First-principles data

Crystal  Space group  Case  Method  Remark  Result
Pb2ZrSnO6  Pm  ε_biax = +0.75% in the (001) plane  r2SCAN meta-GGA  -  cell length a 4.201 Å; length of lattice vector b 4.156 Å; c-axis lattice parameter 8.249 Å; crystal density 8.306 g/cm^3; mean nearest-neighbor separation 2.107 Å; shortest O–neighbor distance in the first coordination shell 2.001 Å
SrZn2Ga2  P4/nmm  -  r2SCAN meta-GGA  -  calculated band-gap energy 0.0 eV
Ta2MoO8  Cmm2  at 10 GPa  GLLB-SC  -  calculated band-gap energy 3.0 eV
C8H10INO  P-1  -  rVV10  -  calculated Eg^dir 1.970 eV
Cs2Eu2PAs  P4mm  cell parameters taken from Cs2Ca2PAs  DFT (PBEsol)  -  mean nearest-neighbor separation 3.130 Å; mean distance between the europium site and the 4 closest atoms 2.956 Å
LaYP2  R-3m  -  r2SCAN meta-GGA  -  average DOS within approximately ±0.2 eV of the Fermi level 0.055 states/eV per atom
perovskite Ti3AlN  -  ε_biax = -1.5% in the (111) plane  DFT (PBEsol)  -  energy difference ΔE with respect to the unstrained lattice 4.473 meV/atom; average in-plane stress (tensile positive) -3.372 GPa
La2Ru3CoPb4  P-4m2  -  HSE06 hybrid DFT  -  average DOS within approximately ±0.2 eV of the Fermi level 0.405 states/eV per atom; VRH shear modulus G 31.20 GPa; isotropic Young's modulus in the Voigt–Reuss–Hill (VRH) scheme 84.38 GPa; stiffness matrix element C11 129.6 GPa; stiffness matrix element C12 84.02 GPa; stiffness matrix element C13 69.97 GPa
CrPt9Au2  P4/mmm  -  DFT-LDA  doubtful: it includes the strain energy of another functional's geometry  E_f 0.0 eV atom⁻¹
In4AlP3As2  Imm2  -  MS0  -  cell volume per atom 26 A^3/atom
RbMg4Sb3  P4/mmm  +1% [001] uniaxial strain  DFT (PBEsol)  -  calculated Eg^dir 1.060 eV
C6H2Cl2N2O  P212121  cell parameters taken from C6H2Br2N2O  HSE06+D3(BJ)  -  calculated Eg^dir 3.008 eV
NaCdBr3  R-3  -  DFT (PBEsol)  -  electron effective mass m* 0.29 m_e
Hf2InP  P63/mmc  ε_biax = +0.75% in the (0001) plane  r2SCAN meta-GGA  -  average DOS within approximately ±0.2 eV of the Fermi level 0.287 states/eV per atom; energy difference ΔE with respect to the unstrained lattice 1.165 meV/atom; average in-plane stress (tensile positive) 1.222 GPa
lithium aluminum ditelluride (LiAlTe2)  I-42d  -  GLLB-SC  -  harmonic average of the effective mass of holes over crystal directions 0.484 m_e
Rh3IrAl4  P4/mmm  at 5 GPa  WC  -  calculated band-gap energy 0.0 eV
Cu3IrIn8  Pm-3m  -  mTASK  doubtful  average DOS within approximately ±0.4 eV of the Fermi level 0.360 states/eV per atom
AgLi8  I4/mmm  -  DFT (PBEsol)  -  average DOS within approximately ±0.2 eV of the Fermi level 0.460 states/eV per atom
PtPd2Tl  P4/mmm  ε_biax = +0.8% in the (001) plane  DFT (PBEsol)  -  cell volume per atom 16 A^3/atom
In3Ga2P4As  I-4m2  -  r2SCAN meta-GGA  -  harmonic average of the effective mass of holes over crystal directions 0.169 m_e
HfNbS4  P-3m1  cell parameters taken from HfNbSe4  r²SCAN+rVV10  -  mean nearest-neighbor separation 2.539 Å; mean distance between the sulfur site and the 3 closest atoms 2.539 Å
Hf3ZrSb4O2  Amm2  -  HSE06 hybrid DFT  -  average DOS within approximately ±0.2 eV of the Fermi level 0.114 states/eV per atom
WFe2Pt  I-4m2  -  EAM (force field)  -  cell volume per atom 13 A^3/atom
Ti2TaMo5  I4/mmm  -  MACE-MPA-0 (machine-learned potential)  -  cell volume per atom 16 A^3/atom